Computed values

- wurtzite AlN (P63mc), Ca on Al's site next to a vacancy of N, charge +2, atom: Al with 4 N at 1.83 to 2.12 Å and 3 Al at 2.60 to 2.61 Å, 2.7 Å from the defect: r2SCAN Bader charge of Al (ground state) 2.36 e, change in the Bader charge of Al (from the perfect crystal) -0.04 e
- (0001) face of alpha-phase Al2O3, fluorinated to 15.3 bridging F per nm², surface Al atom (bonded to 2 F and 3 O; 1.1 Å below the adsorbate-free surface's top heavy atom) beside reacted CH2 (turned into CH2F (with F from the slab, on Al)), surface coverage 0.73 nm⁻²: r2SCAN on r2SCAN+rVV10 geometries (remark: other products may be lower) Bader charge of Al (ground state) 2.51 e, Bader charge of Al (with the core hole, counting its charge) 2.85 e
- bare (111)-oriented aluminum surface, surface Al atom (bonded to 6 Al, and to Cl of the adsorbate; 0.3 Å above the adsorbate-free surface's top heavy atom) beside the adsorbed product of the step BCl3 → BCl2* + Cl*, surface coverage 0.91 nm⁻²: r2SCAN on r2SCAN+rVV10 geometries (remark: the product may have lower forms) Bader charge of Al (ground state) 0.83 e, Bader charge of Al (with the core hole, counting its charge) -0.43 e
- amorphous HfO2 with 6.7 OH per nm², Al atom (bonded to C and 2 Cl, and to 2 O of the surface) of intact adsorbed AlMeCl2, coverage 0.84 per nm²: r2SCAN on r2SCAN+rVV10 geometries (remark: one small patch, and a learned potential made the glass; partly dissociated, with a bond stretched by over 18%) Bader charge of Al (ground state) 2.40 e, Bader charge of Al (with the core hole, counting its charge) 2.59 e, adsorbate's gain of Bader electrons with the core hole (which overstates the charge transfer) 0.26
- monoclinic ZrO2 (P21/c, no. 14), Al_{Zr}-Ca_{Zr} complex, charge -3, atom: Al with 6 O at 1.83 to 2.12 Å, part of the defect: r2SCAN Bader charge of Al (ground state) 2.52 e
- amorphous Al2O3 layer between (110)-oriented molybdenum electrodes with an additional 6.2 oxygen atoms per square nanometre, Al atom (bonded to 4 O at 1.77 to 1.88 Å; 2.6 Å from the defect's centre; 2.5 Å into the amorphous Al2O3 from the electrode's outer plane) at H on O's site (1.0 Å outside the electrode's outer plane) in a stack: r2SCAN (remark: one small model of the interface; the stack has a lower, rebuilt form) Bader charge of Al (ground state) 2.48 e, gain of electrons on the atom with a core hole (in the bands within about 1 eV of the Fermi level) 0.08
- GaN (P63mc, no. 186), (10-10) cleavage with Al replacing Ga atoms at the fracture plane, wurtzite-type, Al sheet concentration 1.51 nm⁻², i.e. 1 per 4 (1×1) cells of the plane, no net charge, original interplanar gap of 1.84 Å at the cut, each half ending in Ga and N, Al at the surface following cleavage and relaxation: r2SCAN Bader charge of Al 2.41 e, shortest Al-N distance 1.835 Å, height of Al above the outermost host atom -0.84 Å
- 4H-SiC, Al_{Si}-O_{C} complex, 4H polytype, charge -1, on the Si site with 4 C at 1.88 to 1.89 Å and the C site with 4 Si at 1.88 to 1.90 Å, atom: Al with 1 O at 1.91 Å and 3 C at 1.97 to 2.02 Å, part of the defect: r2SCAN Bader charge of Al (ground state) 2.30 e